[DFT (r2SCAN)] Na2ZnSnS4 (I-4): density = 3.03 g/cm³, energy above competing phases = 28 meV/atom, cohesive energy = 3.33 eV/atom
[DFT (r2SCAN)] AuZn2 (Fd-3m): formation energy = -0.10 eV per atom
[r2SCAN, from the optical spectrum] Y2BiO2 (I4/mmm): plasma energy of the free electrons = 4.81 eV
[DFT (r2SCAN)] GdMo2Al4 (I4/mmm): net magnetic moment = 1.01 μB per atom
[the Wannier-Mott model (on r2SCAN's masses and permittivity)] CaSnSe2 (R-3m): radius of the exciton by the Wannier-Mott model = 37.7 Å, binding energy of the exciton by the Wannier-Mott model = 0.022 eV
[DFT (r2SCAN)] pyrochlore Sm2Hf2O7 (remark: 4f moments left out): net magnetic moment = 0.00 μB per atom
[DFT (r2SCAN)] Hf2PdH2 (I4/mmm): volume = 12.5 Å³ per atom
[r2SCAN+U] LiNi2CrO4 (P2/m): volume = 8.8 Å³ per atom